Simulation summary

## YScIrCu (space group F-43m)
DFT (r2SCAN) results
reflectance (450 nm): 37 %
reflectance (550 nm): 46 %
reflectance (633 nm): 45 %
reflectance (650 nm): 46 %